DFT results

Calculations on Fe on Zn's site in ZnInGaO4 in R3m (ordered model, charge +2, 4 unpaired electrons) with DFT (PBEsol) (remark: its small supercell probably lowers the symmetry) yield a Fe–O distance (5th nearest O atom) of 2.06 Å and a Fe–O stretching force constant for the 5th nearest O atom of 1.8 eV/Å².
With DFT (r2SCAN), we obtain for a substitutional Fe impurity at the In site in bixbyite indium(III) oxide in Ia-3, #206 (neutral defect with 5 unpaired electrons at the In(S6) site) an iron–oxygen distance for the 6 closest oxygen neighbors of 2.08 Å and a radial force constant k_r between Fe and each of its 6 nearest O neighbours of 1.2 eV/Å².
With DFT (r2SCAN), we obtain for the Fe interstitial in rutile tin dioxide in P42/mnm, #136 (charge state +3, 5 unpaired electrons) an iron–oxygen distance for the 2 closest oxygen neighbors of 1.89 Å, a radial force constant k_r between Fe and each of its 2 nearest O neighbours of 12.0 eV/Å², a distance from Fe to each of its 3rd to 6th closest O neighbors of 2.09 Å and a k_stretch(Fe–O) for the 3rd–6th nearest O of 1.6 eV/Å².
Calculations on a substitutional Fe impurity at the Al site in sapphire (aluminum oxide) (charge state +2, 3 unpaired electrons) with DFT (r2SCAN) yield an iron–oxygen distance for the 3 closest oxygen neighbors of 1.81 Å, a radial force constant k_r between Fe and each of its 3 nearest O neighbours of 11.2 eV/Å², a 4th to 6th shortest Fe–O interatomic distance of 1.92 Å and a Fe–O stretching force constant for the 4th to 6th nearest O atoms of 5.7 eV/Å².